Simulation summary

c-Si, point defect Ir$_{\mathrm{i}}$, charge 0, spin 1/2, about Cs symmetry, nucleus: Si with 4 Si at 2.36 to 2.37 Å, 5.95 Å from the atom with the most spin, mean of 2 alike / PBEsol on HSE06 geometries (remark: the isotropic part lacks core polarization) / isotropic ²⁹Si hyperfine coupling a -9.88 MHz / axial ²⁹Si hyperfine coupling b (A∥ = a + 2b) -1.99 MHz